Simulation summary

According to r2SCAN+rVV10, a GaN(10-10) slab with 2.0 HF per nm² adsorbed on its originally bare surface (0.99 nm² cell) (remark: from a provisional projection) has a mean ICOHP of the intact back bonds to N before the modification (surface Ga bonded to 1 F of the added atoms) of -6.69 eV and a mean ICOHP of the intact back bonds to N after the modification (surface Ga bonded to 1 F of the added atoms) of -5.62 eV. According to r2SCAN+rVV10, AlN(10-10), with one F on each top Al and one H on each top N, after replacing 3.2 N per nm² by 3 F each (0.93 nm² cell) (remark: a rebuilt layer, which a real surface needn't reach; from a provisional projection) has a mean ICOHP of the intact back bonds to N before the modification (surface Al bonded to 1 F of the added atoms) of -5.63 eV and a mean ICOHP of the intact back bonds to N after the modification (surface Al bonded to 1 F of the added atoms) of -5.93 eV. At the r2SCAN+rVV10 level, initially bare cubic TaN(100), after replacing 5.2 N per nm² by 3 F each (0.77 nm² cell) (remark: a rebuilt layer, which a real surface needn't reach; from a provisional projection; r2SCAN+rVV10's magnetism here may be an artefact; the slab may be too thin; the starting surface has a lower form) shows a mean ICOHP of the intact back bonds to N before the modification (surface Ta bonded to 1 F of the added atoms) of -3.87 eV and a mean ICOHP of the intact back bonds to N after the modification (surface Ta bonded to 1 F of the added atoms) of -3.88 eV.